[PBE0-D3(BJ)//ωB97X-D3(BJ)] gas-phase ligand-exchange reaction Ti(CH3)Cl3 + BCl3 → TiCl4 + BCl2CH3 (remark: not checked against measurements): activation enthalpy ΔH‡ at 298 K for the singlet pathway from isolated reactants = 69.2 kJ/mol
[HSE06 ΔSCF on r²SCAN geometries] amorphous indium gallium zinc oxide with an atomic ratio of In:Ga:Zn = 1:1:4, Zn atom (neighbours O at 1.91, 2.04 and 2.16 Å; H at 1.65 Å; nearest metal Zn at 2.76 Å; 1.65 Å from the defect) at an O vacancy with one H 2.1 Å away (charge -1; as H on metal; the missing O was bonded to 1 Ga and 2 Zn; the metals nearest to the vacant site are Ga at 1.5 Å, Zn at 1.6 Å, Zn at 1.9 Å, Ga at 3.3 Å and Zn at 3.4 Å) (remark: not checked against measurements; a learned potential made the glass; it may ionize in a larger cell; metals trap two of the electrons, and in HSE06 such forms are almost never as stable as charge +1; without the cell's charged background, about 0.2 eV higher per unit of positive charge): E_B(Zn 2p) − ⟨E_B(Zn 2p, defect-free film)⟩ = 0.02 eV
[r²SCAN on HSE06 geometries] wurtzite AlN [P6_3mc], Sb_N center, charge +1, spin 1/2, about C3v symmetry, nucleus: Sb with 4 Al at 2.39 to 2.55 Å, part of the defect and with the most spin: C_Q(¹²¹Sb) = -821 MHz, Voronoi spin population of the atom = 0.432 electrons
[PBEsol on HSE06 geometries] monoclinic Ga2O3, (Fe_Ga + Hf_Ga) complex, charge +1, spin 5/2, on the Ga site with 6 O at a mean 2.00 Å and the Ga site with 6 O at a mean 2.00 Å, about C1 symmetry, nucleus: O with 1 Ga at 1.85 Å, 1 Fe at 2.01 Å and 1 Hf at 2.01 Å, 2.01 Å from the atom with the most spin: isotropic part of the ¹⁷O hyperfine tensor = -12.1 MHz, ¹⁷O anisotropic HFCC A_aniso (A∥ = A_iso + 2A_aniso) = -1.90 MHz, ¹⁷O quadrupole coupling constant = -3.62 MHz, Voronoi spin population of the atom = 0.131 electrons
[binary-encounter-Bethe (BEB) theory on G0W0 levels//ωB97X-D3(BJ)] gaseous Cr(OH), name: hydroxochromium (remark: not checked against measurements): Maxwell-averaged electron ionisation rate coefficient ⟨σv⟩ at T_e = 2 eV = 5e-16 m³/s, Maxwell-averaged electron ionisation rate coefficient ⟨σv⟩ at T_e = 3 eV = 2.9e-15 m³/s, Maxwell-averaged electron ionisation rate coefficient ⟨σv⟩ at T_e = 5 eV = 1.4e-14 m³/s, Maxwell-averaged electron ionisation rate coefficient ⟨σv⟩ at T_e = 10 eV = 5.7e-14 m³/s
[r²SCAN on HSE06 geometries] corundum (Al2O3), (C_Al + La_Al) complex, charge +2, spin 1/2, about C1 symmetry, nucleus: O with 2 Al at 1.83 to 1.85 Å, 1 O at 2.08 Å and 1 La at 2.14 Å, with the most spin (remark: in a test radical the isotropic part was over 25% off the all-electron value): isotropic part of the ¹⁷O hyperfine tensor = -110 MHz, ¹⁷O anisotropic HFCC A_aniso (A∥ = A_iso + 2A_aniso) = -79.1 MHz
[DFT (r2SCAN)] Al2Pt [Fm-3m], fluorite-type structure, under a constant hydrostatic pressure of 8 GPa, in shear on (001) along [110], other stresses relaxed, stress and strain counted from the hydrostatic state: separation of the neighboring aluminum atoms pulled apart most when sheared to 0% strain = 2.900 angstrom, separation of the neighboring aluminum atoms pulled apart most when sheared to 1.4% strain = 2.919 angstrom, separation of the neighboring aluminum atoms pulled apart most when sheared to 3.5% strain = 2.948 angstrom, separation of the neighboring aluminum atoms pulled apart most when sheared to 7% strain = 3.000 angstrom
[r²SCAN+rVV10] acetic acid adsorbed on bare rutile GeO2(110), coverage 0.93 per nm², intact (remark: at best metastable, as a reacted form is lower in r2SCAN+rVV10): surface preparation energy (distortion to the adsorption geometry) = 0.49 eV, adsorbate deformation energy = 0.24 eV, interaction energy of the deformed adsorbate and surface = -2.34 eV, non-local dispersion part of the adsorption energy = -0.34 eV
[r²SCAN with semicore states] non-crystalline Ga-Zn oxide of metal composition Ga:Zn = 1:2, O atom (bonded to 2 Ga and 2 Zn at 1.88 to 2.15 Å), defect-free, quenched sample 7 (remark: such values missed their lab check; a learned potential made the glass): ¹⁷O quadrupole coupling C_Q (eQV_zz/h) = 3.71 MHz
[PW6B95-D3(BJ)//ωB97X-D3(BJ)] gas-phase ligand exchange Co(tmeda)Cl2 + Zn(C2H5)2 → Co(tmeda)(C2H5)Cl + Zn(C2H5)Cl, tmeda: tetramethylethylenediamine (remark: not checked against measurements): reaction enthalpy ΔH_r (298 K) = 39.0 kJ/mol
[rev-vdW-DF2//r²SCAN+rVV10] SiMe3(NHSiMe3) adsorbed on bare β-Si3N4(0001), coverage 0.67 per nm², reacted: split into Si2C5H16N (on N and Si) and CH3 (on Si), 1 Si-C bond opened (remark: not checked against measurements; the surface is metastable, as it has a lower form; other products may be lower): reaction energy for chemisorption from the gas, with reaction at the surface (negative = exothermic) = -5.04 eV
[PBEsol ΔSCF on r²SCAN+rVV10 geometries] GaAs(110) (clean surface), O atom (bonded to O, and to 2 Ga of the surface) of intact adsorbed O2, coverage 0.74 per nm² (remark: not checked against measurements; a bond of the surface opens; less sure, as electrons probably drifted into a level that the hole pulls down): XPS chemical shift of O 1s vs. O bonded to 2 H in H2O(g) = -3.24 eV
[optB88-vdW//rev-vdW-DF2] reaction MoHCp(CO)3* → MoCp(CO)3* + H* on Mo(110) precovered with 1.7 (Cp) per nm², 1.75 nm² cell (remark: the same calculation in rev-vdW-DF2 missed its lab check on clean surfaces' barriers; an adsorbed state may be short-lived; it may split as it lands): activation energy from the adsorbed reactant = 0.00 eV
[DFT (r2SCAN)] N_O at the (101) twin boundary in monoclinic HfO2, substituting for O 0.3 Å from the boundary plane, charge -1, one solute atom per 0.82 nm² (remark: not checked against measurements; no finite-size charge correction): impurity segregation energy with respect to a substitutional lattice site in bulk HfO2 (negative if bound) = 0.11 eV
[DFT (r2SCAN)] amorphous In-Ga oxide (In:Ga = 2:1), In atom (bonded to 6 O and 1 H; to 6 O without the defect; 2.13 Å from the defect) at interstitial H (charge -1; as H on metal; nearest metals In at 1.8 Å, In at 2.0 Å, In at 2.1 Å, Ga at 3.2 Å and In at 3.5 Å) (remark: not checked against measurements; a learned potential made the glass; usually not the lowest form at this charge; without the cell's charged background, about 0.2 eV higher per unit of positive charge; with the core hole its sign may differ): initial-state contribution to the In 1s binding energy shift from the average over In atoms in the defect-free film = 0.25 eV, In 1s binding energy shift in the initial-state approximation, relative to the same atom without the defect = 0.30 eV
[transition-state theory with Eckart tunneling on CCSD(T)//ωB97X-D3(BJ)] the gas-phase ligand exchange TaH2(CH3O)3 + AlH3 → TaH3(CH3O)2 + AlH2(CH3O) (remark: not checked against measurements; in ωB97M-V at 300 °C it's limited by collisions, so only an upper bound; overstated, as the saddle lies below the reactants; the pair may be trapped as a complex; its basis overbinds saddles with such heavy atoms, so the barrier is probably too low): log₁₀ of the second-order rate constant (cm³ molecule⁻¹ s⁻¹) in the infinite-pressure limit at 100 °C = -9.5, log₁₀ of the second-order rate constant (cm³ molecule⁻¹ s⁻¹) in the infinite-pressure limit at 200 °C = -9.4, log₁₀ of the second-order rate constant (cm³ molecule⁻¹ s⁻¹) in the infinite-pressure limit at 300 °C = -9.3, log₁₀ of the second-order rate constant (cm³ molecule⁻¹ s⁻¹) in the infinite-pressure limit at 400 °C = -9.3
[DFT (r2SCAN)] amorphous In-Zn oxide (In:Zn = 1:5), O atom (bonded to 1 In and 3 Zn; 3.15 Å from the defect) at interstitial H (charge -1; as a hydroxyl; nearest metals Zn at 2.3 Å, Zn at 2.5 Å, Zn at 2.5 Å, Zn at 2.5 Å and In at 2.8 Å) (remark: not checked against measurements; a learned potential made the glass; it may ionize in a larger cell; metals trap two of the electrons, and in HSE06 such forms are almost never as stable as charge +1; includes a lasting rearrangement of the glass; without the cell's charged background, about 0.2 eV higher per unit of positive charge; with the core hole its sign may differ): initial-state contribution to the O 1s binding energy shift from the average over O atoms in the defect-free film = -0.06 eV, O 1s binding energy shift in the initial-state approximation, relative to the same atom without the defect = -0.58 eV
[rev-vdW-DF2] the reaction Ni(CO)4(g) + 2 Si2H6(g) → NiSi2(s) + 4 CO(g) + 2 H2(g) + 2 SiH4(g) (remark: this method missed its lab check, putting depositions too far uphill): electronic energy of reaction = 1.19 eV, thermodynamic driving force as ΔG of reaction at 200 °C, each gas at 1 bar = -1.92 eV, thermodynamic driving force as ΔG of reaction at 300 °C, each gas at 1 bar = -2.50 eV, thermodynamic driving force as ΔG of reaction at 400 °C, each gas at 1 bar = -3.08 eV
[DFT (r2SCAN)] ZnO [P6_3mc], wurtzite structure, under a constant hydrostatic pressure of 8 GPa, in shear on (0001) along [1-100], other stresses relaxed, stress and strain counted from the hydrostatic state: length of the most stretched Zn–O bond at 0% shear strain = 1.942 angstrom, length of the most stretched Zn–O bond at 1.4% shear strain = 1.942 angstrom, length of the most stretched Zn–O bond at 3.5% shear strain = 1.944 angstrom, length of the most stretched Zn–O bond at 7% shear strain = 1.947 angstrom, length of the most stretched Zn–O bond at 10.5% shear strain = 1.951 angstrom, length of the most stretched Zn–O bond at 14% shear strain = 1.957 angstrom
[hybrid DFT (HSE06)] monoclinic ZrO2 [P21/c], Cl on O's site next to Ta on Zr's site, charge -1, spin 1/2, on the O site with 3 Zr at a mean 2.09 Å, about C1 symmetry, nucleus: O with 3 Zr at 2.04 to 2.15 Å, 3.44 Å from the atom with the most spin (remark: this charge is never the stable one): principal component of A(¹⁷O) with the smallest absolute value = -2.86 MHz, ¹⁷O HFC principal value A_ii (second largest in magnitude) = -3.00 MHz, ¹⁷O HFC principal value A_ii (greatest in magnitude) = -8.65 MHz, core spin-polarisation contribution to A_iso(¹⁷O) = 1.36 MHz
[r²SCAN+rVV10] Si(111) with a single hydrogen atom chemisorbed on each first-layer silicon atom, etch step (*Si)3Si(OCH3) + HF(g) → (*Si)2SiF(OCH3) + *SiH (HF breaking the Si-Si back bond), 1.15 nm² cell: product Si-F bond length (new bond) = 1.62 angstrom, product Si-H bond length (new bond) = 1.50 angstrom
[HISS] O dangling bond (backed by one Al and one H) with Cl in place of the O near the interface of amorphous Al2O3 on monolayer WSe2, 0.8 Å into the amorphous Al2O3 from interface 2 (remark: one site in one model; shallow levels aren't counted): thermodynamically stable charge state over the entire 1L-WSe2 band gap = 0.00 e
[ωB97X-D3(BJ)] transition state of the gas-phase abstraction Si(CH3)3(N(CH3)2) + CF3 → Si(CH2)(CH3)2(N(CH3)2) + CHF3, doublet path: imaginary frequency magnitude = 1766 1/cm, Σq_Hirshfeld (atoms of reactant 1) = 0.05 e, α minus β electron population on the first reactant's atoms = 0.50
[r²SCAN+rVV10] Ge(100)-(2×1), with one H on each dimer atom, etch step (*Ge)2(*GeH)Ge(OCH3) + HCl(g) → (*Ge)2GeCl(OCH3) + *GeH2 (HCl breaking the Ge-Ge dimer bond), 1.28 nm² cell: Ge-Cl distance at the transition state (a bond that the reaction forms) = 3.17 Å, Ge-H distance at the transition state (a bond that the reaction forms) = 1.76 Å, chlorine–hydrogen separation in the transition state for the bond that breaks = 1.83 angstrom, scissile Ge–Ge bond length in the transition-state geometry = 3.14 angstrom, transition-state imaginary frequency ν‡ (lower limit) = 715 1/cm
[rev-vdW-DF2//r²SCAN+rVV10] diamond(100)-(2×1), with one H on each dimer atom, after adsorbing 15.8 O per nm², 1.01 nm² cell (remark: r2SCAN+rVV10 missed its lab check on level shifts): vacuum level offset between the modified and unmodified surfaces (modified minus unmodified), referenced to the bulk-like region of the slab = 2.12 eV
[PBEsol ΔSCF on r²SCAN+rVV10 geometries] bare θ-TaN(0001), ending in Ta, C atom (in C6MoO6; bonded to O and Mo; one of 2 alike) of reacted Mo(CO)6 (split into C5MoO5 (on Ta) and CO (on Ta)), coverage 1.12 per nm² (remark: not checked against measurements; the surface is metastable, as it has a lower form; other products may be lower): C 1s core-level shift (work function of the adsorbate-free surface added) with respect to C bound to O and Mo in gaseous molybdenum hexacarbonyl = -2.56 eV
[binary-encounter-Bethe (BEB) theory on G0W0 levels//ωB97X-D3(BJ)] gaseous GaCl3(NMe3), name: trichloro(trimethylamine)gallium (remark: not checked against measurements): peak position of the electron-impact ionization cross section = 74 eV
[r²SCAN+rVV10//rev-vdW-DF2] CH4 on the θ-CuAl2(101) surface terminated by Al and Cu (remark: the same calculation in rev-vdW-DF2 missed its lab check on binding energies): harmonic-oscillator adsorption free energy at 10 Pa, 200 °C = 0.65 eV, harmonic-oscillator adsorption free energy at 10 Pa, 300 °C = 0.80 eV, harmonic-oscillator adsorption free energy at 10 Pa, 400 °C = 0.94 eV
[r²SCAN with half a core hole] amorphous indium gallium zinc oxide with an atomic ratio of In:Ga:Zn = 1:3:6, O atom (neighbours Ga at 1.82 Å (which has 4 O), Zn at 1.91 Å (4 O), Zn at 1.97 Å (4 O)), defect-free, quenched sample 6, 1 eV broadening, energy scale calibrated to ZnO's measured peak (remark: not checked against measurements; a learned potential made the glass): O K-edge absorption cross section at the 1st of 2 peaks = 1.25 Mb, O K-edge absorption cross section at the 2nd of 2 peaks = 0.53 Mb
[DFT (r2SCAN)] V_O with added N near the a-HfO2/a-InGaZn4O7 interface, 2.7 Å into the amorphous InGaZn4O7 from interface 1 (remark: one site in one model; includes a wider rearrangement of the stack; a lower state of another sort isn't counted; a lower structure may be missing; the passivant doesn't stay bonded at the defect; an unsure charge correction; its depth differs with its charge; not checked against measurements): energy change on passivation, atoms exchanged with N2 molecules, Fermi level at midgap of amorphous InGaZn4O7 (negative if exothermic) = 0.74 eV, ΔE of the reaction defect + NH3 → passivated defect + 3/2 H2 at E_F = midgap of amorphous InGaZn4O7 (ΔE < 0 exothermic) = 1.73 eV
[harmonic transition-state theory on RPBE//rev-vdW-DF2] dissociation of adsorbed Al(CH3)2Cl into adsorbed Al(CH3)2 and Cl on CH3-precovered Al/Ir-terminated IrAl(110) (7.8 CH3/nm²), 1.02 nm² cell (remark: the surface itself rearranges; the layer rearranges into a higher form than its reference, and a lower one may exist; may be too fast, as any rise to the separated fragments isn't counted; the reactant is unbound in this method, so this means little): log10 of the rate constant of the forward reaction in s⁻¹ at 200 °C = -26.7, log10 of the rate constant of the forward reaction in s⁻¹ at 300 °C = -20.2, log10 of the rate constant of the forward reaction in s⁻¹ at 400 °C = -15.7
[DFT-PBEsol] calcium and zirconium co-doped AlN, hexagonal BN-like polymorph with planarity enforced, 8.33% and 8.33% of cation sites respectively, clamped to the wurtzite phase's (0001) plane at -3% biaxial strain, one quasi-random Al40Ca4Zr4N48 cell (remark: not checked against measurements): total energy relative to the wurtzite-structure film = 544.3 meV per formula unit